{"compound": "polar Pca2₁ phase of Hf0.5Zr0.5O2 with 3.12 cat.% Ba and compensating vacancies on 1.56% of O sites", "system": "(111) thin film under 0% epitaxial strain, equal biaxial, one Zr16Hf15BaO63 SQS supercell, single-domain, Cartesian 1 along the longest lattice vector of the polar cell, 3 along +P with fluorite as the zero of polarization", "method": "r²SCAN+rVV10", "clamped-ion piezoelectric constant e33 [C/m²]": 0.60, "internal-strain part of the piezoelectric constant e33 [C/m²]": -2.14, "clamped-ion elastic constant C33 [GPa]": 423}
{"compound": "Hf0.5Zr0.5O2:Ti (Pca2₁, Ti on 6.25% of cation sites)", "system": "(111) epitaxial film, biaxial strain of -1%, alloy modelled by one Hf15Zr15Ti2O64 SQS, spatially uniform switching where the spacer layers turn polar and the polar layers turn into spacers", "method": "r²SCAN+rVV10", "remark": "not checked against measurements; another path to the same state is lower", "switching barrier [meV per formula unit]": 70.2}
{"compound": "adlayer of CN on the Al termination of Al3Ta(110)", "system": "1.4 nm² surface supercell", "method": "rev-vdW-DF2", "remark": "not checked against measurements; the surface itself rearranges; may be far too high, as forms that rebuild the surface were set aside", "mean formation energy per adsorbate (7.2 per nm², against CH4(g), NH3(g) and H2(g)) [eV]": 2.13}
{"compound": "silicon-I", "system": "Nb interstitial (Nb_i), charge +2, spin 3/2, about Td symmetry, nucleus: Nb with 10 Si at 2.49 to 2.79 Å, part of the defect and with the most spin", "method": "HSE06", "remark": "transition-metal guests' couplings missed their lab check; sensitive to the k-mesh; much of the isotropic part may be the PAW potential's error; the PAW potential put a test molecule's isotropic part far off; the orbital term is left out, and may be large", "principal ⁹³Nb hyperfine value (smallest in size) [MHz]": -74.4, "principal ⁹³Nb hyperfine value (middle in size) [MHz]": -74.4, "principal ⁹³Nb hyperfine value (largest in size) [MHz]": -74.4, "core-polarization part of the isotropic ⁹³Nb hyperfine coupling [MHz]": -19.1}